[Cu(H₂PO₄)₂(H₂O)]⁻(aq), trigonal planar, singlet, ligand bound by 2 phosphoryl O, protonated at phosphoryl O ×4; ligand, in any protonation state: phosphate by B3LYP-D4/C-PCM with no outer waters -> r_min(Cu–O_phosphoryl) 1.993 Å, longest Cu–O bond to the ligand's phosphoryl groups 2.001 Å, Cu–O distance to the aqua ligand 2.131 Å